First-principles data

With r2SCAN+U, we obtain for CaTi$_{2}$O$_{4}$ in I4$_{1}$/a, no. 88 a 3d orbital population per Ti atom (occupied states) of 2.1, an occupied Ti 3d band centre relative to the VBM of -3.21 eV, a 2p orbital population per O atom (occupied states) of 5.1 and an occupied O 2p band centre relative to the VBM of -4.69 eV.

With r2SCAN+rVV10, we obtain for RbTeS$_{3}$ in P$\bar{1}$, no. 2 a 4p orbital population per Rb atom (occupied states) of 6.0, an occupied Rb 4p band centre relative to the VBM of -10.37 eV, a 5s orbital population per Te atom (occupied states) of 1.8, an occupied Te 5s band centre relative to the VBM of -11.60 eV, a 5p orbital population per Te atom (occupied states) of 3.1 and a 3p orbital population per S atom (occupied states) of 4.6.

With r2SCAN meta-GGA, we obtain for Ce$_{2}$PO$_{2}$ in P$\bar{3}$m1, no. 164 a 2p orbital population per O atom (occupied states) of 4.7 and a mean energy of the filled oxygen 2p states measured from the Fermi level of -4.45 eV.

With r2SCAN meta-GGA, we obtain for W$_{4}$Rh$_{5}$Cu in Pmmm, no. 47 a 5d orbital population per W atom (occupied states) of 4.8, a mean energy of the filled tungsten 5d states measured from the Fermi level of -3.08 eV, a 4d orbital population per Rh atom (occupied states) of 8.2, a mean energy of the filled rhodium 4d states measured from the Fermi level of -3.24 eV, a 3d orbital population per Cu atom (occupied states) of 9.7 and a mean energy of the filled copper 3d states measured from the Fermi level of -2.86 eV.

With r2SCAN meta-GGA, we obtain for Ca$_{2}$N$_{2}$Se in P$\bar{1}$, no. 2 a 2p orbital population per N atom (occupied states) of 3.8, an occupied N 2p band centre relative to the VBM of -5.25 eV, a 4p orbital population per Se atom (occupied states) of 5.4 and an occupied Se 4p band centre relative to the VBM of -2.52 eV.

Calculations on Sc$_{5}$As$_{2}$Se in Pnma, no. 62 with r2SCAN meta-GGA yield a 4p orbital population per Se atom (occupied states) of 4.6 and a mean energy of the filled selenium 4p states measured from the Fermi level of -5.54 eV.

With r2SCAN+rVV10, we obtain for MoNCl3 in P-1 a 4d orbital population per Mo atom (occupied states) of 3.9, an occupied Mo 4d band centre relative to the VBM of -3.31 eV, a 2p orbital population per N atom (occupied states) of 3.6, an occupied N 2p band centre relative to the VBM of -2.75 eV, a 3p orbital population per Cl atom (occupied states) of 5.3 and an occupied Cl 3p band centre relative to the VBM of -1.64 eV.

Calculations on KPuO(AsO$_{4}$) in C2/c, no. 15 with r2SCAN+U yield a 4s orbital population per As atom (occupied states) of 0.5, an occupied As 4s band centre relative to the VBM of -9.18 eV, a 4p orbital population per As atom (occupied states) of 1.2, an occupied As 4p band centre relative to the VBM of -5.68 eV, a 2p orbital population per O atom (occupied states) of 4.8 and an occupied O 2p band centre relative to the VBM of -3.19 eV.